{"formula": "FeMoGe", "sg": "Pnma", "case": "double counting: fixed, bands: pbesol, kelvin: 600", "xc": "PBEsol+DMFT at 600 K with a fixed double counting, paramagnetic", "PM-state E_gap (DMFT) [eV]": 0.0, "max. long-lived local moment mz (DMFT, PM phase) [μB]": 1.63, "maximum DMFT instantaneous local moment √⟨m_z²⟩ [μB]": 2.22}